r²SCAN+rVV10 run on anatase TiO2 with 1 In for Ti and 1 V for Ti in 8 formula units, lowest arrangement found, stress-free, space group Cmm2 (remark: not checked against measurements) finished: share of O in the valence band edge = 0.94, share of Ti in the valence band edge = 0.05, share of V in the conduction band edge = 0.80, share of O in the conduction band edge = 0.11, share of Ti in the conduction band edge = 0.06
r²SCAN+rVV10 run on hydroxylated α-Al2O3(0001) (15.3 bridging OH per nm²) with adsorbed SnF4, coverage 0.73 per nm², reacted: split into SnOHF3 (with OH from the surface, on O) and F (on Al), 1 Sn-F bond opened (remark: not checked against measurements; other products may be lower) finished: reactive adsorption energy from the gas (negative if exothermic) = -2.53 eV
a mean-field microkinetic model on RPBE//rev-vdW-DF2 (worse than guessing on published processes) run on plasma-free ALD of Mo metal on Mo(110) by successive pulses of Mo(C6H6)(CO)3, O2 and CH3OH, doses: 10 Pa for 2 s then 100 Pa for 10 s then 100 Pa for 10 s, with 5 s purges (remark: this model missed its lab check; the model has no sink for the precursor's carbon, so any that stays limits growth; saturation is unsure, as dense layers rebuild the surface; self-limited growth) finished: net Mo growth per cycle (100 °C) = 2.1 atoms/nm²
PBE0-D3(BJ) run on gas-phase reaction BMe2(nBu) → BHMe2 + C4H8, C4H8: 1-butene (remark: the same calculation in ωB97M-V missed its lab check; the saddle lies below the separated products) finished: activation enthalpy at 298 K (one step) = 135.3 kJ/mol, activation entropy at 298 K and 1 bar (one step) = -26 J/(mol K)
ωB97M-V//ωB97X-D3(BJ) run on the gas-phase dissociative electron attachment e⁻ + EtOH → CH3CHOH + H⁻, parent molecule: ethanol (remark: not checked against measurements) finished: thermochemical threshold energy at 0 K = 3.21 eV
HSE06 run on H_i in a-In-Ga-Zn-O (In:Ga:Zn = 2:3:1), averaged across sites (remark: a learned potential made the glass; not checked against measurements; some of its traps are shallow in r2SCAN, and may ionise in a larger cell) finished: energy as a hydroxyl beside two trapped electrons less that as a hydride (charge -1) = -0.34 eV
rev-vdW-DF2 run on reaction Ta(Cp)* → Ta(cyclo[CCHCHCHCH])* + H* on Si-terminated TaSi2(10-12) finished: C-H distance in the transition state (breaking bond) = 1.68 Å, magnitude of the transition state's imaginary frequency (rigid slab) = 938 cm-1, net Bader charge on the adsorbate in the transition state = 0.10 e, zero-point correction to the forward barrier = -0.19 eV
PBEsol at r²SCAN's lattice run on silicon-I, In substitutional next to a C interstitial, charge -1, Cs symmetry, local vibrational mode: the 3rd highest of 3, mostly of atoms other than the defect's C finished: harmonic wavenumber (64-site cell, one k-point) = 534 cm-1